Calculated properties

crystal	space group	system	method	result
alpha-molybdenum diboride	#191	-	optB88-vdW	electronic density of states near the Fermi level (within about 0.4 eV) 0.510 states/eV per atom
Cd2Sn2SSe3	R3m	neutral Sn vacancy (next to 6 Se), 32-atom cell, from the pure elements	DFT (LDA)	E$_{form}$ 0.7 eV